Calculated properties

When the reaction BH2* → BH* + H* (decomposition of an adsorbed fragment; the group's H moves to a surface Si atom that is three or more bonds from its site, and its B atom bonds to a surface Si atom that is two bonds from its site) at the two atoms of one dimer (Si-BH2 and Si-H) on otherwise clean Si(001)-2×1 at ε∥ = +1.5% (2.44 nm² cell) is calculated with r2SCAN+rVV10 (remark: this method missed its lab check on barriers; a bare dimer is flat rather than buckled in some state; a spin crossing wasn't calculated; on this stretched face a flat dimer may be lower; other bonds change too; the surface rearranged as it relaxed), the Ea is 1.85 eV and the reverse reaction barrier is 2.60 eV.
When the reaction O-H* + Si(OH)(OtBu)3 → O-Si(OtBu)3* + H2O (Si(OH)(OtBu)3 = tris(tert-butoxy)(hydroxy)silane) on methyl-terminated amorphous SiO₂ with residual OH (2.8 Si-CH₃ and 1.4 OH per nm²), a model of SiOCH (1.45 nm² cell) is calculated with optB88-vdW//r2SCAN+rVV10 (remark: r2SCAN+rVV10 missed its lab check on barriers; one patch of a glass that a learned potential made; the slab may have a lower form), the reaction barrier from the adsorbed state is 1.60 eV and the ETS relative to the separated reactants is 0.23 eV.